Ca3TaNb3N8 in R-3m; DFT (r2SCAN); density of states at the Fermi energy 0.25 per eV per atom
Pt$_{3}$Cu$_{3}$Zn$_{2}$ in Pmmm, no. 47; DFT (r2SCAN); density of states at the Fermi energy 0.26 per eV per atom
TaFeP$_{2}$ in Pnma, no. 62; DFT (r2SCAN); density of states at the Fermi energy 0.41 per eV per atom
Hf$_{2}$Zr$_{2}$N$_{3}$ in C2/m, no. 12; DFT (r2SCAN); density of states at the Fermi energy 0.35 per eV per atom
MgIn$_{9}$Ga$_{2}$ in P4/mmm, no. 123; DFT (r2SCAN); density of states at the Fermi energy 0.37 per eV per atom
Au9Sn in C2/m; DFT (r2SCAN); density of states at the Fermi energy 0.29 per eV per atom
Sc$_{3}$Fe$_{7}$Ga$_{2}$ in R$\bar{3}$m, no. 166; DFT (r2SCAN); density of states at the Fermi energy 0.57 per eV per atom
SrRhBi in Pnma, no. 62; r²SCAN+rVV10; density of states at the Fermi energy 0.58 per eV per atom
La$_{6}$CuSn$_{2}$ in P$\bar{6}$2m, no. 189; DFT (r2SCAN); density of states at the Fermi energy 0.75 per eV per atom
CaZn$_{2}$BiSb in P3m1, no. 156; r²SCAN+rVV10; density of states at the Fermi energy 0.024 per eV per atom
Sc$_{2}$NiZn$_{3}$ in R$\bar{3}$m, no. 166; DFT (r2SCAN); density of states at the Fermi energy 0.62 per eV per atom
Mg14ZnSn in Amm2; DFT (r2SCAN); density of states at the Fermi energy 0.39 per eV per atom
Ag$_{2}$Au$_{6}$Ge in Cmmm, no. 65; DFT (r2SCAN); density of states at the Fermi energy 0.31 per eV per atom
Mg2Pt9Zn in P4/mmm; DFT (r2SCAN); density of states at the Fermi energy 0.92 per eV per atom
Ba$_{3}$Ag$_{4}$Ga$_{2}$ in C2/m, no. 12; DFT (r2SCAN); density of states at the Fermi energy 0.65 per eV per atom
Ca5RhAg4 in P4/mmm; DFT (r2SCAN); density of states at the Fermi energy 0.62 per eV per atom